DFT results

monoclinic LiSc2NbO6 in #14 was studied in HSE06, where its average distance from the Sc site to its 8 nearest neighbors equals 2.354 Å.